Within LAK, the O_N substitutional defect in the TiN(111)/m-HfO$_{2}$(001)/TiN(111) heterostructure (3.5 Å inside the electrode from interface 1, at a site bonded to 6 Ti, 6.3×10¹³ per cm²) (remark: one site in one model; only its sign was checked against measurements) is found to have an electron barrier shift (positive for an increase in effective work function) of -0.01 eV.
Pca2_1 ZrO$_{2}$:(Gd,Si) with 12.5% Gd and 6.25% Si on the cation sublattice and 3.12% charge-compensating V_O on the O sublattice (stress-free, one quasi-random Zr26Gd4Si2O62 cell, uniform polarization reversal with oxygen crossing the cation planes, through Pbcm) was studied in r2SCAN+rVV10 (remark: the polar phase is strongly distorted; 4f levels left out), where its cell volume per cation at the saddle point equals 34.03 Å3 and its theoretical electronic band gap (at the transition state) equals 3.85 eV.
the gas-phase dissociative ionization e⁻ + CH2=C=CH2 → CH2C≡CH⁺ + H + 2 e⁻ (parent molecule: allene) was studied in CCSD(T)//ωB97X-D3(BJ), where its thermochemical threshold at 0 K equals 12.51 eV.
Within rev-vdW-DF2, Sc(cyclo[C(CH2)CHCHCHCH]) adsorbed on Al/Sc-terminated Al3Sc(111) is found to have a sum of net atomic Bader charges over the adsorbate of 0.05 e, an adsorption-induced work function change at a coverage of one adsorbate per 1.16 nm² of -0.64 eV and a highest harmonic wavenumber of the adsorbate of 3132 cm⁻¹.
Within ωB97M-V without VV10//ωB97X-D3(BJ), gaseous Zn(SiH3) (name: (silyl)zinc) (remark: not checked against measurements) is found to have a mean static electronic polarisability of 11.4 Å3.
hydrogenated amorphous silicon nitride (SiN:H) with 20% H was studied in HSE06 on r2SCAN+rVV10 cells (remark: the glass is a bond-switching model), where its theoretical E$_{g}$ (tail states included) equals 5.17 eV.
Within r2SCAN-D4//ωB97X-D3(BJ), the gas-phase dissociation GaCl2(NHtBu) → GaCl2 + NHtBu (remark: not checked against measurements) is found to have a bond cleavage energy at 0 K of 3.21 eV.
The reaction Ru(dmbd)(CO)3 → Ru(dmbd)(CO)2* + CO (Ru(dmbd)(CO)3 = tricarbonyl(2,3-dimethylbutadiene)ruthenium) at a full inhibitor layer of bis(dimethylamino)dimethylsilane (bound by SiMe2(NMe2)2 + H* → SiC4H12N* + C2H7N; 2.1 per nm²) on amorphous SiO$_{2}$ with 4.1 OH/nm² (1.45 nm² cell) was studied in rev-vdW-DF2//r2SCAN+rVV10 (remark: not checked against measurements; one patch of a glass that a learned potential made; the slab has a lower form), where its transition-state level, with the zero of energy at the separated reactants equals 1.65 eV, its barrier height measured from the adsorbed state equals 2.33 eV, its ΔE, separated reactants → adsorbed products equals 1.43 eV and its E(separated products) − E(separated reactants) equals 1.58 eV.
Within r²SCAN, a Ga atom (bonded to 4 O; 3.41 Å from the defect) at an O vacancy holding one H (charge -1; as H on metal; the missing O was bonded to 2 In, 1 Ga and 1 Zn; nearest metals Zn at 1.9 Å, Ga at 2.0 Å, In at 2.6 Å, In at 2.8 Å and Ga at 3.2 Å) in amorphous InGaZnO$_{4}$ with a low mass density of 5.53 g cm⁻³ (remark: such values missed their lab check; a learned potential made the glass; metals trap two of the electrons, and in HSE06 such forms are almost never as stable as charge +1) is found to have a ⁷¹Ga C_Q of -7.4 MHz and an electric-field-gradient (EFG) asymmetry η of 0.66.
Fe$_\text{Si}$ in beta-Si$_{3}$N$_{4}$ (charge +1, spin 5/2, about Cs symmetry) was studied in DD-PBE0 on HSE06 geometries (remark: a state with opposed spins is lower; not HSE06's ground state), where its net unpaired spin on all iron atoms combined equals 3.82 electrons, its net unpaired spin on all nitrogen atoms combined equals 1.06 electrons and its net unpaired spin on all silicon atoms combined equals 0.12 electrons.
Within r²SCAN, the C$_\text{O}$–Mg$_\text{Hf}$ complex in monoclinic HfO$_{2}$ (space group P2$_{1}$/c, monoclinic) (in its lowest form at each charge) (remark: not checked against measurements) is found to have a trap level E$_{t}$ − E$_{v}$ (+2/+1) of 2.60 eV, a pressure coefficient of the (+2/+1) charge transition level with respect to the valence band edge of -10 meV/GPa and a d[E$_{C}$ − ε(+2/+1)]/dP of 15 meV/GPa.
The etch step *Ga + *OH + HF(g) → *Ga-F + H2O(g) (HF turning OH into H2O) on GaN(0001), with OH on three in four of the top Ga atoms and H2O on the rest (1.05 nm² cell) was studied in r2SCAN+rVV10 (remark: the polar slab has an unscreened field; the saddle covers only a later part of the step; the surface is metastable, as it has a lower form), where its Ga-F separation at the saddle point (bond formed in the reaction) equals 2.78 Å, its O-H separation at the saddle point (bond formed in the reaction) equals 1.03 Å, its interatomic F-H distance in the activated complex (bond cleaved by the reaction) equals 1.39 Å, its interatomic O-Ga distance in the activated complex (bond cleaved by the reaction) equals 1.93 Å and its lower bound on the imaginary frequency of the first-order saddle point equals 116 cm⁻¹.